Relaxed structures from a DFT study of interstitial Mo at the Frank partial of vacancy type in Si (Fd-3m)

They can include metastable forms and reference structures, such as a clean host or a free molecule. Learned potentials proposed many of the starting structures, and made any amorphous part.

The defect in the dipole's cell (MoSi616, charge +1), relaxed in r2SCAN:
617
Lattice="21.269 -20.057 -2.2998 19.0102 20.057 1.6686 0 0 15.3992" pbc="T T T"
Si 34.023 -6.126 -0.559
Si 34.047 -3.742 -0.564
Si 36.259 -2.818 -0.588
Si 36.306 -0.419 -0.608
Si 31.845 -7.127 -0.522
Si 29.486 -3.571 -0.492
Si 22.978 -11.061 -0.356
Si 29.687 -10.64 -0.432
Si 25.204 -10.218 -0.384
Si 25.23 -7.874 -0.386
Si 20.747 -7.275 -0.354
Si 27.407 -6.941 -0.422
Si 20.774 -4.958 -0.356
Si 27.385 -4.611 -0.423
Si 22.984 -4.173 -0.372
Si 23.003 -1.871 -0.352
Si 18.656 -1.135 -0.383
Si 25.182 -1.078 -0.393
Si 18.367 -17.288 -0.323
Si 20.647 -16.535 -0.333
Si 20.686 -14.186 -0.329
Si 22.944 -13.408 -0.35
Si 16.126 -13.318 -0.292
Si 16.172 -10.947 -0.286
Si 18.458 -10.329 -0.32
Si 18.502 -8.004 -0.332
Si 14.018 -6.858 -0.288
Si 14.045 -4.527 -0.326
Si 16.355 -4.158 -0.344
Si 24.997 1.184 -0.263
Si 11.743 -9.672 -0.184
Si 11.723 -7.289 -0.154
Si 7.335 -6.021 -0.073
Si 7.373 -3.612 -0.032
Si 9.649 -2.874 -0.038
Si 0.535 0.389 0.042
Si 2.787 -0.376 0.059
Si 7.296 0.438 0.143
Si 9.537 -0.351 0.254
Si 29.264 1.21 0.44
Si 30.765 -0.532 1.151
Si 13.211 -1.367 1.268
Si 33.067 -0.579 1.274
Si 39.673 -0.385 1.333
Si 37.425 0.382 1.327
Si 30.335 3.258 1.296
Si 30.722 -6.454 1.434
Si 30.733 -4.065 1.431
Si 32.922 -3.003 1.37
Si 15.493 -1.141 1.422
Si 32.732 3.637 1.362
Si 32.852 6.081 1.412
Si 26.36 -10.912 1.538
Si 28.549 -9.936 1.505
Si 28.583 -7.558 1.5
Si 24.115 -7.143 1.548
Si 26.342 -3.865 1.545
Si 19.727 -1.904 1.526
Si 15.454 1.122 1.527
Si 28.507 7.479 1.518
Si 28.487 9.84 1.541
Si 21.806 -17.291 1.592
Si 24.071 -16.498 1.582
Si 17.262 -14.129 1.623
Si 24.096 -14.138 1.573
Si 19.544 -13.429 1.6
Si 26.331 -13.283 1.551
Si 19.59 -11.085 1.6
Si 21.846 -10.321 1.574
Si 15.094 -10.073 1.647
Si 21.887 -7.982 1.57
Si 15.107 -7.728 1.631
Si 17.401 -7.224 1.594
Si 17.442 -4.924 1.579
Si 24.144 -4.803 1.556
Si 19.668 -4.212 1.567
Si 12.968 -3.645 1.598
Si 26.278 -1.525 1.611
Si 21.896 -1.14 1.556
Si 21.837 1.165 1.625
Si 17.564 1.94 1.595
Si 23.919 4.219 1.631
Si 26.189 4.667 1.648
Si 26.228 6.994 1.613
Si 21.759 8.053 1.649
Si 24.048 11.02 1.62
Si 24.068 13.376 1.635
Si 12.818 -10.613 1.721
Si 24.003 1.937 1.681
Si 17.352 4.217 1.676
Si 12.76 4.391 1.744
Si 19.546 5.004 1.659
Si 19.526 7.313 1.675
Si 14.971 7.778 1.72
Si 15.003 10.136 1.73
Si 21.773 10.374 1.654
Si 17.225 11.028 1.696
Si 17.257 13.381 1.702
Si 19.508 14.186 1.676
Si 19.536 16.537 1.688
Si 21.808 17.3 1.674
Si 8.393 -6.947 1.84
Si 10.647 -6.342 1.797
Si 10.659 -3.929 1.844
Si 12.782 6.765 1.764
Si 10.545 10.536 1.785
Si 3.95 -3.533 1.924
Si 6.224 -2.787 1.91
Si 10.676 3.124 1.942
Si 6.197 3.647 1.946
Si 6.205 6.036 1.922
Si 8.39 7.019 1.889
Si 6.171 -0.38 2.043
Si 3.927 0.408 1.997
Si 3.955 2.798 1.958
Si 28.013 0.062 2.137
Si 10.567 0.663 2.236
Si 12.624 -0.126 3.136
Si 29.788 -1.009 3.223
Si 36.288 -0.416 3.242
Si 34.052 0.378 3.222
Si 34.025 -6.122 3.307
Si 34.045 -3.734 3.304
Si 36.257 -2.816 3.265
Si 33.927 2.806 3.271
Si 36.214 3.558 3.268
Si 29.688 -10.643 3.426
Si 31.858 -7.15 3.355
Si 27.444 -6.873 3.438
Si 29.58 -3.385 3.379
Si 16.522 -1.893 3.357
Si 18.679 -1.139 3.442
Si 14.241 1.573 3.443
Si 29.544 4.115 3.377
Si 29.577 6.504 3.418
Si 31.836 7.054 3.362
Si 18.365 -17.286 3.527
Si 20.647 -16.532 3.517
Si 20.689 -14.182 3.522
Si 22.948 -13.4 3.501
Si 22.988 -11.049 3.496
Si 18.455 -10.337 3.53
Si 25.218 -10.194 3.469
Si 18.489 -8.014 3.518
Si 25.256 -7.839 3.469
Si 20.731 -7.293 3.497
Si 20.745 -4.981 3.495
Si 14.046 -4.532 3.522
Si 27.469 -4.514 3.468
Si 16.357 -4.159 3.502
Si 22.95 -4.21 3.485
Si 22.869 -1.918 3.507
Si 24.997 -1.106 3.528
Si 18.619 1.162 3.5
Si 20.771 1.933 3.54
Si 25.14 7.833 3.54
Si 25.141 10.172 3.537
Si 27.413 10.735 3.483
Si 16.143 -13.32 3.561
Si 16.171 -10.953 3.565
Si 14.016 -6.864 3.561
Si 27.27 3.729 3.553
Si 13.965 3.85 3.642
Si 20.644 4.241 3.575
Si 16.152 4.802 3.611
Si 22.849 4.972 3.566
Si 16.141 7.129 3.636
Si 22.865 7.277 3.565
Si 18.361 7.989 3.605
Si 18.379 10.323 3.615
Si 20.627 11.107 3.584
Si 20.656 13.446 3.595
Si 16.111 14.115 3.633
Si 22.929 14.165 3.567
Si 16.133 16.48 3.637
Si 18.385 17.294 3.618
Si 11.74 -9.688 3.665
Si 11.722 -7.3 3.694
Si 24.947 1.163 3.657
Si 11.645 7.452 3.703
Si 11.684 9.835 3.708
Si 13.862 10.842 3.665
Si 13.894 13.215 3.668
Si 7.333 -6.017 3.777
Si 7.372 -3.609 3.818
Si 9.649 -2.874 3.811
Si 9.534 6.293 3.814
Si 2.785 -0.374 3.913
Si 0.532 0.39 3.899
Si 27.227 1.414 3.858
Si 7.338 2.869 3.875
Si 9.527 3.869 3.861
Si 7.296 0.439 3.993
Si 9.537 -0.35 4.103
Si 13.228 -1.37 5.113
Si 32.973 -0.478 5.134
Si 30.757 0.291 5.051
Si 32.898 -2.926 5.211
Si 39.66 -0.383 5.187
Si 37.406 0.384 5.181
Si 30.563 2.914 5.213
Si 32.831 3.65 5.234
Si 30.725 -6.425 5.289
Si 30.753 -4.022 5.281
Si 15.514 -1.143 5.266
Si 32.877 6.081 5.27
Si 21.802 -17.289 5.445
Si 24.069 -16.496 5.434
Si 24.097 -14.135 5.425
Si 26.331 -13.277 5.402
Si 26.363 -10.903 5.39
Si 21.844 -10.324 5.425
Si 28.551 -9.924 5.357
Si 21.879 -7.988 5.421
Si 28.593 -7.541 5.356
Si 17.39 -7.234 5.446
Si 24.106 -7.149 5.399
Si 17.428 -4.934 5.43
Si 24.119 -4.816 5.412
Si 19.651 -4.223 5.422
Si 26.306 -3.875 5.402
Si 12.97 -3.646 5.446
Si 19.68 -1.915 5.389
Si 21.833 -1.148 5.434
Si 15.471 1.121 5.36
Si 17.586 1.935 5.42
Si 26.231 6.954 5.447
Si 28.515 7.42 5.361
Si 28.492 9.8 5.385
Si 17.268 -14.13 5.481
Si 19.548 -13.429 5.454
Si 19.589 -11.087 5.452
Si 15.086 -10.085 5.498
Si 15.098 -7.739 5.481
Si 26.124 -1.565 5.512
Si 21.758 1.155 5.491
Si 17.351 4.21 5.52
Si 23.923 4.199 5.488
Si 26.209 4.619 5.468
Si 19.541 4.999 5.502
Si 19.526 7.309 5.52
Si 21.758 8.049 5.493
Si 21.772 10.371 5.5
Si 17.224 11.029 5.546
Si 24.045 11.022 5.464
Si 24.066 13.378 5.481
Si 19.506 14.188 5.526
Si 19.535 16.538 5.54
Si 21.805 17.303 5.524
Si 12.81 -10.629 5.572
Si 10.647 -6.345 5.644
Si 23.905 1.917 5.561
Si 12.76 4.391 5.593
Si 12.782 6.764 5.614
Si 14.97 7.777 5.571
Si 15.003 10.135 5.583
Si 17.256 13.382 5.554
Si 8.394 -6.954 5.682
Si 10.66 -3.929 5.691
Si 8.391 7.017 5.744
Si 10.552 10.521 5.654
Si 3.948 -3.53 5.772
Si 6.222 -2.782 5.758
Si 3.928 0.41 5.848
Si 3.951 2.799 5.809
Si 10.677 3.123 5.791
Si 6.195 3.647 5.798
Si 6.204 6.035 5.774
Si 6.172 -0.377 5.892
Si 27.721 0.15 5.861
Si 10.574 0.662 6.084
Si 29.69 -0.704 6.913
Si 12.635 -0.124 6.978
Si 34.02 -6.092 7.149
Si 34.029 -3.692 7.14
Si 29.58 -3.193 7.146
Si 36.253 -2.808 7.117
Si 36.27 -0.41 7.105
Si 34.027 0.384 7.086
Si 36.236 3.559 7.136
Si 31.86 -7.137 7.2
Si 16.515 -1.895 7.218
Si 33.963 2.808 7.154
Si 29.58 3.991 7.195
Si 29.587 6.424 7.244
Si 31.833 7.035 7.213
Si 22.992 -11.041 7.347
Si 29.691 -10.64 7.273
Si 25.224 -10.177 7.319
Si 25.266 -7.817 7.318
Si 20.723 -7.299 7.349
Si 27.457 -6.826 7.284
Si 20.732 -4.989 7.349
Si 27.497 -4.446 7.304
Si 22.933 -4.217 7.343
Si 18.67 -1.142 7.318
Si 14.257 1.572 7.282
Si 27.414 10.723 7.317
Si 18.367 -17.284 7.396
Si 20.65 -16.53 7.378
Si 20.691 -14.179 7.377
Si 22.952 -13.394 7.354
Si 16.136 -13.325 7.415
Si 16.166 -10.958 7.417
Si 18.45 -10.342 7.381
Si 18.483 -8.02 7.369
Si 14.013 -6.867 7.411
Si 14.042 -4.534 7.373
Si 16.352 -4.162 7.355
Si 22.803 -1.93 7.389
Si 24.913 -1.112 7.438
Si 18.579 1.158 7.357
Si 20.719 1.933 7.405
Si 27.273 3.728 7.388
Si 20.632 4.242 7.422
Si 22.838 4.972 7.408
Si 22.859 7.276 7.41
Si 25.136 7.828 7.365
Si 25.139 10.168 7.372
Si 20.625 11.106 7.429
Si 20.656 13.447 7.442
Si 22.927 14.17 7.412
Si 11.737 -9.689 7.513
Si 11.719 -7.302 7.543
Si 24.855 1.158 7.533
Si 13.967 3.847 7.489
Si 16.153 4.797 7.457
Si 16.143 7.124 7.483
Si 18.361 7.987 7.45
Si 18.379 10.321 7.462
Si 13.864 10.841 7.521
Si 13.897 13.215 7.526
Si 16.112 14.117 7.486
Si 16.131 16.483 7.489
Si 18.383 17.295 7.471
Si 7.332 -6.011 7.615
Si 11.65 7.443 7.559
Si 11.692 9.822 7.568
Si 7.373 -3.606 7.662
Si 9.651 -2.873 7.658
Si 0.533 0.391 7.746
Si 27.127 1.432 7.696
Si 7.339 2.868 7.725
Si 9.529 3.866 7.711
Si 9.536 6.289 7.666
Si 2.786 -0.374 7.762
Si 7.299 0.438 7.842
Si 9.541 -0.35 7.95
Si 13.22 -1.365 8.964
Si 32.862 -0.464 8.974
Si 39.669 -0.384 9.035
Si 30.6 0.344 8.953
Si 37.419 0.386 9.023
Si 30.704 -6.379 9.102
Si 30.715 -3.952 9.073
Si 32.875 -2.908 9.057
Si 15.503 -1.141 9.121
Si 30.534 2.93 9.125
Si 32.816 3.645 9.097
Si 32.869 6.076 9.129
Si 26.333 -13.274 9.25
Si 26.365 -10.899 9.238
Si 28.551 -9.916 9.198
Si 28.591 -7.529 9.195
Si 24.11 -7.139 9.247
Si 26.321 -3.851 9.247
Si 15.457 1.123 9.218
Si 28.513 7.408 9.177
Si 28.491 9.792 9.216
Si 21.811 -17.289 9.296
Si 24.075 -16.495 9.284
Si 17.258 -14.134 9.336
Si 24.1 -14.133 9.275
Si 19.542 -13.431 9.306
Si 19.587 -11.088 9.302
Si 21.844 -10.321 9.275
Si 15.084 -10.081 9.348
Si 21.882 -7.984 9.27
Si 15.099 -7.736 9.332
Si 17.39 -7.232 9.297
Si 17.427 -4.933 9.283
Si 24.129 -4.803 9.26
Si 19.65 -4.221 9.278
Si 12.969 -3.642 9.295
Si 19.685 -1.914 9.267
Si 21.84 -1.146 9.335
Si 21.714 1.156 9.347
Si 17.567 1.938 9.282
Si 23.908 4.207 9.33
Si 26.187 4.658 9.278
Si 26.22 6.982 9.276
Si 21.753 8.054 9.337
Si 21.77 10.375 9.345
Si 24.041 11.03 9.298
Si 24.065 13.383 9.323
Si 12.809 -10.621 9.423
Si 26.123 -1.539 9.382
Si 23.847 1.927 9.433
Si 17.347 4.213 9.372
Si 12.764 4.382 9.443
Si 19.537 5.004 9.352
Si 19.522 7.312 9.368
Si 14.975 7.77 9.421
Si 15.009 10.129 9.433
Si 17.228 11.026 9.396
Si 17.26 13.38 9.403
Si 19.509 14.186 9.376
Si 19.536 16.537 9.389
Si 21.807 17.301 9.376
Si 8.392 -6.938 9.519
Si 10.647 -6.338 9.491
Si 10.66 -3.925 9.54
Si 12.788 6.754 9.466
Si 10.553 10.529 9.5
Si 3.952 -3.535 9.622
Si 6.225 -2.787 9.608
Si 10.678 3.119 9.641
Si 6.196 3.648 9.647
Si 6.206 6.037 9.623
Si 8.392 7.019 9.592
Si 6.174 -0.38 9.741
Si 27.64 0.264 9.74
Si 3.931 0.409 9.696
Si 3.953 2.799 9.658
Si 10.57 0.661 9.935
Si 29.535 -0.786 10.846
Si 12.628 -0.125 10.833
Si 36.274 -0.414 10.931
Si 34.028 0.382 10.884
Si 31.846 -7.121 11.016
Si 34.017 -6.104 10.986
Si 34.025 -3.709 10.967
Si 29.54 -3.237 10.978
Si 36.249 -2.813 10.962
Si 33.916 2.804 11.034
Si 36.208 3.554 11
Si 29.69 -10.642 11.113
Si 27.447 -6.846 11.127
Si 16.506 -1.891 11.073
Si 14.25 1.57 11.143
Si 29.523 4.066 11.055
Si 29.565 6.471 11.085
Si 31.82 7.044 11.064
Si 27.408 10.748 11.142
Si 18.37 -17.285 11.239
Si 20.652 -16.531 11.224
Si 20.691 -14.18 11.225
Si 22.95 -13.395 11.202
Si 22.991 -11.043 11.195
Si 18.446 -10.343 11.23
Si 25.22 -10.183 11.167
Si 18.487 -8.018 11.219
Si 25.262 -7.826 11.163
Si 20.73 -7.293 11.199
Si 20.747 -4.98 11.199
Si 14.044 -4.525 11.222
Si 27.476 -4.477 11.155
Si 16.354 -4.157 11.207
Si 22.95 -4.202 11.197
Si 18.657 -1.136 11.178
Si 18.566 1.164 11.218
Si 27.22 3.805 11.192
Si 25.121 7.868 11.191
Si 25.132 10.197 11.21
Si 16.109 -13.339 11.263
Si 16.159 -10.964 11.266
Si 14.018 -6.855 11.26
Si 22.899 -1.909 11.265
Si 20.703 1.943 11.266
Si 13.968 3.846 11.344
Si 20.63 4.252 11.272
Si 16.154 4.797 11.312
Si 22.835 4.987 11.254
Si 16.146 7.123 11.336
Si 22.853 7.29 11.256
Si 18.364 7.987 11.304
Si 18.382 10.32 11.314
Si 20.629 11.105 11.281
Si 20.659 13.445 11.293
Si 16.114 14.116 11.333
Si 22.932 14.162 11.264
Si 16.131 16.482 11.335
Si 18.384 17.294 11.32
Si 11.741 -9.668 11.36
Si 11.724 -7.286 11.392
Si 25.043 -1.113 11.387
Si 24.819 1.156 11.377
Si 11.652 7.441 11.404
Si 11.693 9.822 11.41
Si 13.865 10.844 11.362
Si 13.896 13.22 11.361
Si 7.335 -6.02 11.471
Si 7.374 -3.612 11.515
Si 9.65 -2.874 11.509
Si 9.538 6.287 11.512
Si 2.791 -0.377 11.61
Si 0.539 0.391 11.594
Si 27.052 1.538 11.608
Si 7.339 2.866 11.573
Si 9.529 3.865 11.559
Si 7.297 0.437 11.691
Si 9.538 -0.351 11.801
Si 30.884 0.081 12.725
Si 13.211 -1.365 12.818
Si 33.086 -0.572 12.836
Si 30.707 -6.413 12.945
Si 30.697 -3.995 12.91
Si 32.894 -2.995 12.917
Si 39.666 -0.385 12.877
Si 37.414 0.385 12.864
Si 28.552 -9.932 13.043
Si 28.583 -7.552 13.037
Si 15.493 -1.141 12.975
Si 30.269 2.982 13.033
Si 32.666 3.596 12.954
Si 32.832 6.05 12.976
Si 28.488 7.509 12.991
Si 28.482 9.86 13.048
Si 21.811 -17.291 13.143
Si 24.075 -16.498 13.132
Si 24.098 -14.137 13.122
Si 26.333 -13.28 13.097
Si 19.591 -11.082 13.149
Si 26.362 -10.909 13.084
Si 21.849 -10.311 13.123
Si 21.899 -7.968 13.116
Si 17.403 -7.219 13.146
Si 24.13 -7.113 13.093
Si 17.439 -4.922 13.132
Si 24.18 -4.763 13.1
Si 19.662 -4.213 13.126
Si 26.362 -3.733 13.08
Si 12.968 -3.643 13.147
Si 19.696 -1.907 13.111
Si 15.458 1.123 13.078
Si 17.569 1.94 13.148
Si 26.172 4.767 13.088
Si 26.199 7.07 13.112
Si 17.257 -14.131 13.177
Si 19.542 -13.427 13.151
Si 15.103 -10.055 13.196
Si 15.113 -7.715 13.18
Si 26.613 -1.357 13.162
Si 21.851 -1.135 13.168
Si 21.706 1.168 13.206
Si 17.35 4.215 13.227
Si 23.913 4.229 13.176
Si 19.542 5.004 13.208
Si 19.527 7.313 13.223
Si 21.758 8.056 13.193
Si 21.773 10.376 13.199
Si 17.229 11.026 13.246
Si 24.048 11.019 13.162
Si 24.068 13.375 13.18
Si 19.511 14.185 13.225
Si 19.538 16.536 13.238
Si 21.809 17.299 13.225
Si 12.833 -10.582 13.27
Si 10.647 -6.34 13.344
Mo 28.707 0.502 13.297
Si 23.836 1.946 13.275
Si 12.762 4.386 13.294
Si 12.787 6.758 13.315
Si 14.974 7.774 13.269
Si 15.008 10.132 13.278
Si 10.547 10.538 13.333
Si 17.26 13.38 13.251
Si 8.393 -6.947 13.382
Si 10.658 -3.927 13.393
Si 8.393 7.018 13.436
Si 3.952 -3.536 13.473
Si 6.226 -2.789 13.459
Si 3.932 0.408 13.545
Si 3.957 2.798 13.507
Si 10.676 3.121 13.491
Si 6.199 3.647 13.495
Si 6.207 6.035 13.47
Si 6.174 -0.382 13.592
Si 10.566 0.663 13.786
Si 27.152 1.806 14.6
Si 29.531 -1.27 14.703
Si 12.622 -0.124 14.686
Si 34.073 0.379 14.78
Si 33.91 2.805 14.837
Si 36.205 3.556 14.831
Si 29.505 4.388 14.84
Si 16.504 -1.891 14.919
Si 29.557 6.695 14.917
Si 31.843 7.097 14.904
Si 14.243 1.572 14.996
Si 27.233 4.04 15.045
Si 27.413 10.734 15.016
Si 18.582 1.165 15.08
Si 20.724 1.942 15.137
Si 20.64 4.25 15.128
Si 22.845 4.989 15.107
Si 22.86 7.291 15.116
Si 25.135 7.843 15.085
Si 25.138 10.179 15.085
Si 20.63 11.105 15.134
Si 20.659 13.445 15.144
Si 22.932 14.161 15.116
Si 13.966 3.849 15.194
Si 16.153 4.801 15.163
Si 16.144 7.128 15.186
Si 18.364 7.988 15.155
Si 18.382 10.322 15.165
Si 13.863 10.843 15.208
Si 13.894 13.216 15.205
Si 16.112 14.115 15.18
Si 16.132 16.48 15.181
Si 18.384 17.293 15.166
Si 11.647 7.45 15.25
Si 11.685 9.834 15.252
Si 7.339 2.868 15.424
Si 9.528 3.868 15.41
Si 9.535 6.292 15.361
